First-principles data

Q: What does DFT (r2SCAN) give for SnHgSeTe [Pmm2]?
A: The density of states within about 0.2 eV of the Fermi level is 0.185 states/eV per atom and the mean Fermi velocity is 7.174 10⁵ m/s.

Task: estimate the WC result for NiAs-type RhBi.
Answer: density of states within about 0.2 eV of the Fermi level 0.664 states/eV per atom and mean Fermi velocity 5.940 10⁵ m/s

Task: estimate the PET-MAD-S 1.6 (machine-learned potential) result for TaSc2SbN4 [P-6m2, hexagonal].
Answer: lowest optical phonon at the zone centre (negative if imaginary) -110.1 cm⁻¹

Q: What does DFT (PBE) give for GeHf2N4 [Pm, monoclinic] (remark: doubtful)?
A: The mean electron mass is 0.41 m_e.

Task: estimate the DFT (PBE) result for Ga2O3 [P-3m1, trigonal].
Answer: lowest optical phonon at the zone centre (negative if imaginary) -106.6 cm⁻¹ and mean electronic relative permittivity 3.868
Measurements on Ga2O3 (β, C2/m) find an electronic permittivity of 3.57.

Q: What does DFT (PBE) give for VTaCSi [R3m] (-2% uniaxial strain along [0001])?
A: The volume is 12.9 Å³/atom.

Q: What does DFT (PBE) give for NiCoRu2 [P3m1, trigonal]?
A: The density is 10.57 g/cm³, the mean distance to the nearest neighbour is 2.528 Å, the lattice constant a is 2.660 Å, the lattice constant c is 8.196 Å and the mean distance from the Co site to its 12 nearest neighbours is 2.589 Å.

Task: estimate the DFT (r2SCAN) result for a 2D sheet of HfSe2.
Answer: lowest optical phonon at the zone centre (negative if imaginary) 104.4 cm⁻¹

Q: What does DFT (PBEsol) give for 27R-SiC [R3m] (-2.4% uniaxial strain along [1-100])?
A: The lattice constant a is 3.029 Å, the lattice constant c is 68.16 Å, the density is 3.270 g/cm³, the mean distance to the nearest neighbour is 1.863 Å, the shortest distance from Si to its first shell of neighbours is 1.863 Å and the longest distance from Si to its first shell of neighbours is 1.892 Å.
Experimentally, unstrained SiC (27R, R3m) has a = 3.08, c = 68 Å and a density of 3.21 g/cm³.

Task: estimate the DFT (PBEsol) result for InSc3N4 [P4/mmm, tetragonal] (+1% uniaxial strain along [100]).
Answer: lowest optical phonon at the zone centre (negative if imaginary) 118.9 cm⁻¹

Task: estimate the PET-OMAD-S (machine-learned potential) result for ZrNbCN [P4mm] (+3% biaxial strain in the (001) plane).
Answer: volume 12.0 Å³/atom

Q: What does PET-OMAD-S (machine-learned potential) give for RuCo2PdSi8 [P4/mmm]?
A: The volume is 13.8 Å³/atom.